According to r2SCAN, Co4Fe3Ge [P4/mmm, No. 123] has a bulk modulus K of 201 GPa.
According to r2SCAN, Cd3Sm4 [I4/mmm, No. 139] has a ρ_calc of 7.83 g/cm3, an E_hull (compound itself excluded from the hull) of 10 meV per atom and an electronic density of states at the Fermi level N(EF) of 0.94 per eV per atom.
According to derived from ABINIT (r²SCAN) and from the RPA on formation and cohesion (on r²SCAN's orbitals), zincblende cadmium(II) sulfide [F-43m, No. 216] has a formation energy difference (RPA − DFT) of 0.03 eV/atom.
At the r²SCAN+rVV10 level, Ba2Cs2O3 [R-3m, No. 166] shows a ρ_calc of 5.53 g/cm3, an E_hull (compound itself excluded from the hull) of 6 meV per atom and an E_coh of 4.20 eV/atom.